crystal & space group & case & functional & remark & result \\
\hline
PbTe2 & Pa-3, No. 205 & - & r2SCAN+rVV10 & - & E_hull 69 meV/atom; cohesive energy (E_coh) 2.96 eV atom⁻¹; ρ 6.77 g/cm³; energy of formation including the spin-orbit interaction -0.205 eV atom⁻¹ \\
CuBaSeF & P4/nmm, No. 129 & - & r2SCAN+SOC & - & intrinsic Seebeck coefficient at 900 K -498 μV/K \\
Sn4Ir4Ba3 & I-43m, No. 217 & - & PBEsol+SOC & - & electron–phonon coupling constant λ 0.42; percentage of the electron-phonon coupling constant λ from the three lowest branches 15 %; Tc 0.30 K; anisotropic superconducting transition temperature 0.33 K; superconducting transition temperature from the McMillan formula 0.35 K; Allen-Dynes superconducting critical temperature 0.35 K \\
TiAg2CaS4 & I-42m, No. 121 & - & DFT (r2SCAN) & - & effective e33 along the optimum direction 0.43 C m⁻²; max. longitudinal piezo coefficient d 28.0 pC/N; abs(dh) 0.0 pC/N; maximum g33 over all directions 239 mV m/N; largest squared electromechanical coupling coefficient for thickness vibration 2.9 %; highest thickness-shear piezoelectric coupling K² 20.7 % \\
SrBiO5N & Cm, No. 8 & - & DFT (r2SCAN) & - & optical dielectric constant 3.43; lattice contribution to the static dielectric constant 6.38; real part of the refractive index 1.85; double refraction 0.135; below-gap reflectance 0.089; electronic polarizability volume 12.8 Å³ per formula unit \\
MnZrS3 & P21/m & - & r2SCAN and PBEsol+U & - & strongest IR peak position 235 1/cm; absolute infrared intensity of the most intense band 540 km/mol; combined IR intensity of all vibrational modes 2591 km/mol; highest polar longitudinal optical phonon frequency 374 1/cm \\
NiCa4O6 & R-3c, No. 167 & - & r2SCAN+U & - & % change in a per 1% change in cell volume 0.36; percentage lattice strain Δc/c at 1% volume dilatation 0.28 \\
SrBa2TeO6 & R-3, No. 148 & holes & r2SCAN+SOC & - & maximum PF/τ at 300 K 24 ×10¹⁰ W/(m K² s); maximum PF/τ at 600 K 30 ×10¹⁰ W/(m K² s); maximum PF/τ at 900 K 34 ×10¹⁰ W/(m K² s) \\
Cu2ZnSiSe2S2 & Fmm2 & - & DFT (r2SCAN) & signs depend on the cell's orientation & piezoelectric polarisation per unit strain, e15 -0.02 C m⁻²; piezoelectric polarisation per unit strain, e24 0.08 C m⁻²; piezoelectric polarisation per unit strain, e31 0.04 C m⁻²; piezoelectric polarisation per unit strain, e32 0.13 C m⁻²; piezoelectric polarisation per unit strain, e33 0.15 C m⁻² \\
Ni4Nb5P4 & I4/m, No. 87 & - & DFT (r2SCAN) & - & ρ(300 K) 53.0 micro-ohm cm \\
normal spinel manganese gallium oxide & - & - & hybrid DFT (HSE06) & - & optical dielectric constant 3.71; real part of the refractive index 1.93; double refraction 0.000; below-gap reflectance 0.100; electronic polarizability volume 8.55 Å³ per formula unit \\
AlInMgTe4 & I-4, No. 82 & - & r2SCAN and r2SCAN+rVV10 & signs depend on the cell's orientation & r63^ion -0.99 pm/V; r41^ion -0.07 pm/V; r13^ion -0.05 pm/V; r51^ion -0.08 pm/V \\
InScS3 & P21/m, No. 11 & free carriers (electrons) & HSE06+SOC & - & thermopower at 300 K for a doping level of 1e+18 cm⁻³ -576 μV/K; thermopower at 300 K for a doping level of 1e+19 cm⁻³ -380 μV/K; thermopower at 300 K for a doping level of 1e+20 cm⁻³ -199 μV/K; thermopower at 300 K for a doping level of 1e+21 cm⁻³ -68 μV/K \\
calcium zinc phosphate (CaZn2(PO4)2) & P-1, No. 2 & - & DFT (r2SCAN) & - & static dielectric constant ε0 7.4 \\
TaAlSr4O8 & Cmmm, No. 65 & at T = 300 K & DFT (r2SCAN) & - & median mean free path Λ of thermal energy carriers 37 nm; median speed of heat-carrying phonons 3.2 km/s; median relaxation time τ of the heat carriers 13 ps \\
NiAs2O6 & P-31m & - & r2SCAN+U and HSE06 & - & highest polar longitudinal optical phonon frequency 781 1/cm \\
CaLa2HfO6 & R3 & - & DFT (r2SCAN) & signs depend on the cell's orientation & r13^ion -3.69 pm/V; r11^ion -1.21 pm/V; r22^ion -1.04 pm/V; r33^ion 0.37 pm/V; r51^ion -0.15 pm/V; r41^ion 0.10 pm/V \\
Cd2Ba & Imma, No. 74 & - & DFT (r2SCAN) & - & phonon energy at which the cumulative resistivity at 77 K reaches 50% of its total 6.5 meV \\
CuY2RbS4 & Cmcm, No. 63 & - & DFT (r2SCAN) & - & u_rms(Rb) along a at 298 K 0.107 angstrom; u_rms(Rb) along b at 298 K 0.104 angstrom; √⟨u_c²⟩ of Rb at 298 K 0.137 angstrom; u_rms(Y) along a at 298 K 0.080 angstrom; u_rms(Y) along b at 298 K 0.089 angstrom; √⟨u_c²⟩ of Y at 298 K 0.086 angstrom \\
Mn3AgO8 & C2/m, No. 12 & at T = 600 K & r2SCAN+U & - & median mean free path Λ of thermal energy carriers 8.0 nm; median speed of heat-carrying phonons 2.7 km/s; median relaxation time τ of the heat carriers 2.8 ps \\
Ge2TeS2 & Cc, No. 9 & - & r2SCAN+rVV10 & - & calculated minimum vertical band gap in the presence of SOC 1.68 eV \\
In2Cu4TiSc & P4/mmm, No. 123 & - & DFT (r2SCAN) & - & phonon cutoff energy 32 meV \\
Li8N2Se & I41md, No. 109 & - & DFT (r2SCAN) & - & effective e33 along the optimum direction 0.55 C m⁻²; max. longitudinal piezo coefficient d 7.1 pC/N; maximum shear piezoelectric coefficient d 17.1 pC/N; abs(dh) 2.5 pC/N; maximum g33 over all directions 41.2 mV m/N; largest squared electromechanical coupling coefficient for thickness vibration 1.8 % \\
AlMnYO5 & Pbam, No. 55 & - & r2SCAN+U & - & first moment of the normalized yttrium partial phonon density of states 195 1/cm; first moment of the normalized manganese partial phonon density of states 360 1/cm; first moment of the normalized aluminum partial phonon density of states 434 1/cm; first moment of the normalized oxygen partial phonon density of states 486 1/cm \\
Ta2BaN4 & Cc, No. 9 & free carriers (electrons) & r2SCAN+SOC & - & maximum PF/τ at 300 K 13 ×10¹⁰ W/(m K² s); maximum PF/τ at 600 K 24 ×10¹⁰ W/(m K² s); maximum PF/τ at 900 K 29 ×10¹⁰ W/(m K² s) \\
spinel Rh2FeS4 & - & - & DFT (r2SCAN) & - & heat of formation -0.60 eV atom⁻¹ \\
RhBaTeO6 & P312, No. 149 & - & DFT (r2SCAN) & - & Te–O nearest-neighbor distance 1.95 angstrom; Rh–O nearest-neighbor distance 2.00 angstrom; Ba–O nearest-neighbor distance 2.69 angstrom \\
SrZrO3 & P4mm & - & DFT (r2SCAN) & - & spontaneous polarization 30.0 μC cm⁻²; switching energy barrier ΔE (upper limit) 2.2 meV/atom; upper bound on the polar well depth 2.2 meV/atom; upper bound on the ideal switching field 1.3 MV/cm; total-energy difference E(nonpolar reference) − E(polar) 2.2 meV/atom \\
PdSe2O6 & P21/c, No. 14 & at T = 600 K & DFT (r2SCAN) & - & κ-weighted median phonon group velocity for transport along the least conductive direction 1.8 km/s; median heat-carrier lifetime in the least thermally conductive direction 13 ps \\
thorium nitride iodide (ThNI) & P4/nmm, No. 129 & holes & r2SCAN+SOC & - & thermopower at 900 K for a doping level of 1e+18 cm⁻³ 727 μV/K; thermopower at 900 K for a doping level of 1e+19 cm⁻³ 530 μV/K; thermopower at 900 K for a doping level of 1e+20 cm⁻³ 343 μV/K; thermopower at 900 K for a doping level of 1e+21 cm⁻³ 198 μV/K \\
FeCuCa2O3S & P4/nmm, No. 129 & - & hybrid DFT (HSE06) & - & optical dielectric constant 5.09; real part of the refractive index 2.26; double refraction 0.107; below-gap reflectance 0.149; electronic polarizability volume 14.9 Å³ per formula unit \\
YLu7O12 & I212121, No. 24 & at T = 300 K & DFT (r2SCAN) & - & phonon frequency below which 50% of the heat is carried for a grain size of 100 nm 66 1/cm; phonon frequency below which 90% of the heat is carried for a grain size of 100 nm 135 1/cm \\